Compound  Symmetry  System  observed  Method  Remark  Result
AuAg6Zn2  -  (110) film, about 11 Å thick (on the ordered crystal's own axes), with In for the outermost Ag  -  PBEsol  doubtful: the cells may differ in a second way, such as a distortion that only some of them made, so their differences needn't come from the stated change  work function 4.31 eV
SrGa₂Al(001) surface  Pnma  slab thickness = 17.2 Å  -  HSE06  -  theoretical band gap 0.00 eV
MgPb₂SnS₄  P1̄  point defect V_Pb⁰, 32-atom supercell, referenced to the pure elements  -  LDA  doubtful: it includes the strain energy of another functional's geometry  formation energy 1.94 eV
AlB2-type ScB₂  -  point defect Lu_Sc, sublattice concentration 1/18  -  r2SCAN+D3(BJ)+SOC  doubtful: it includes the strain energy of another functional's geometry  substitution energy 0.52 eV
ZrSn₃S₇Te  P3m1  -  -  rVV10  -  density of states within about 0.4 eV of the Fermi level 0.241 states/eV per atom
Sr₂SnO₄  P4₂/ncm  point defect Si_Sn, sublattice concentration 1/4  -  HSE06  -  substitution energy -2.83 eV
TaNb2C3  P4/nmm  (100) surface, 4.7 Å film  -  SG4  -  density of states within about 0.2 eV of the Fermi level 0.630 states/eV per atom
TaCo₄Cu  F4̄3m  point defect Au_Cu, sublattice concentration 1/4  -  HSE06  -  density of states within about 0.4 eV of the Fermi level 0.391 states/eV per atom; spin polarisation near the Fermi level -12.23 %; net spin moment of the cell 25.57 μB; largest spin moment on one atom 2.023 μB
YSeF(112̄0) surface  P6₃/mmc  slab thickness = 5.9 Å  -  rev-vdW-DF2  -  electron affinity 3.91 eV
ordered SrMg₀.₂₅Zn₀.₇₅  Pmm2  point defect La_Sr (next to 2 Mg and 5 Zn), sublattice concentration 1/16  -  HSE06  -  density of states within about 0.4 eV of the Fermi level 0.790 states/eV per atom
Pd₄Ag₃Te  I4/mmm  -  -  HSE12  -  density of states within about 0.4 eV of the Fermi level 0.311 states/eV per atom
PbSn₂Te₃  Immm  -  -  PET-OMat-S (machine-learned potential)  -  volume 33.8 Å³/atom
Mg₂Sc₂MnS₆  C2/m  -  -  optPBE-vdW  doubtful: it includes the strain energy of another functional's geometry  formation energy -1.67 eV/atom
CaMgGe  Pnma  (001) surface, 16.6 Å film  -  HSE06  -  mean distance to the nearest neighbour 2.819 Å; distance between the film's outermost nuclei 15.46 Å; shortest distance between two atoms 2.663 Å
Cs₂Co₃S₄  C2/m  -  -  HSE06  -  theoretical widest gap near the Fermi level 2.003 eV; theoretical gap between filled and empty levels 2.003 eV; largest spin moment on one atom 2.622 μB
WAlN2  P3m1  -  -  r2SCAN  -  volume 11.1 Å³/atom
Nb₄Pd₅  I4/mmm  point defect V_Nb⁰, cell size N_atoms = 27  -  r2SCAN+SOC  -  density of states within about 0.4 eV of the Fermi level 0.802 states/eV per atom
CoSnF₆  R3̄  -  -  PBEsol  -  net magnetic moment 0.38 μB/atom
Rb₄CuSi₂O₇  P1̄  point defect Oᵢ⁰, cell size N_atoms = 28  -  r2SCAN  -  theoretical widest gap near the Fermi level 1.555 eV; theoretical gap between filled and empty levels 1.555 eV
Cu₂HgSnSTe₃  Cm  point defect Cd_Hg, sublattice concentration 1/4  -  SG4  -  density of states within about 0.4 eV of the Fermi level 0.159 states/eV per atom
ordered NbAs₀.₅P₀.₅  C2  point defect W_Nb (site 3 of 5), sublattice concentration 1/16  -  PBEsol  -  substitution energy 1.32 eV
LiTlCl₄  C2/m  free-standing 2D crystal, 1-layer-thick film  -  rVV10  -  electron affinity 6.10 eV
alpha-cristobalite SiO₂(101) surface  P4₁2₁2  slab thickness = 8.2 Å  SiO2 (amorphous): ionisation energy = 9.4 eV  WC  -  ionization energy 8.51 eV
Ag3Al  R-3m  (11-20) surface, 4.3 Å film  -  r2SCAN  -  work function 4.41 eV